Computed values

At the vdW-DF2 level, monoclinic MoSSe (space group No. 8) ((100) biaxial strain, ε = +0.5%) shows a CBM effective mass of 0.74 mₑ.
At the r2SCAN level, cubic BaZrO3 (space group Pm-3m) (+2.25% uniaxial strain along [001]) shows a CBM effective mass of 0.52 mₑ.